DFT results

CHCCHCHC/Ir(100) by r2SCAN+rVV10//rev-vdW-DF2 (remark: the same calculation in rev-vdW-DF2 missed its lab check) -> formation energy ΔE_f with respect to gaseous CH4 and H2 4.30 eV
CCO on CHC/Rh(111) at a precoverage of 3.0 CHC/nm², cell cross-section 1.01 nm^2 by optB88-vdW//rev-vdW-DF2 (remark: the same calculation in rev-vdW-DF2 missed its lab check on clean surfaces) -> formation energy w.r.t. CH4(g) + H2O(g) + H2(g) 2.93 eV, change in adsorption energy relative to the clean surface (positive = weaker binding) 0.17 eV